Computed values

We ran r2SCAN on the (011̄) surface plane of bismuth tantalate (BiTaO₄) (P1̄, No. 2) (O termination above O and TaO) and found that its surface energy γ is 1.12 J m⁻².
When the (101̄0) surface plane of AsCoNiO₆ (P3̄1c, No. 163) (CoO₂ (out of CoAsO₄) termination above AsO₂ (out of CoAsO₄) and Ni₂O₄) is calculated with r2SCAN, the surface energy γ is 1.46 J m⁻².